Compound & System & Functional & Remark & Result \\
\hline
free-standing (001) slab of polar orthorhombic (Pca21) Hf0.5Zr0.5O2 with 2 cation layers & c as the polar axis, Hf layers alternating with Zr layers, 26 Å² surface cell with 1 H⁺ bound to the negative side and 1 OH⁻ to the positive side & r2SCAN+rVV10 & not checked against measurements; it may have no barrier to the lower form; sensitive to the arrangement of H; only metastable; the k-mesh can miss a band edge & χ (bulk CBM, P⁺ surface) 2.40 eV; electron affinity of the P− face measured from the bulk E_C 2.02 eV \\
free-standing (010) slab of polar orthorhombic (Pca21) HfO2 with 4 cation layers & polar axis: c, in-plane lattice: relaxed, reference area: as cut, adsorbates: none & r2SCAN+rVV10 & not checked against measurements; the k-mesh can miss a band edge & mean electron affinity χ of the two faces, referenced to the bulk conduction band minimum 2.99 eV \\
freestanding ZrO2 membrane with (210) faces and 3 cation layers, derived from the antipolar orthorhombic Pbca polymorph & clean slab, indexed to a 10.1 × 5.3 × 5.1 Å bulk cell & one-shot HSE06 on r2SCAN+rVV10 orbitals and geometries & not checked against measurements; it may have no barrier to the lower form; only metastable; the k-mesh can miss a band edge & electron affinity (EA) from the bulk conduction band minimum, higher-vacuum-level face 1.45 eV; bulk-referenced electron affinity (lower-vacuum-level side) 1.19 eV \\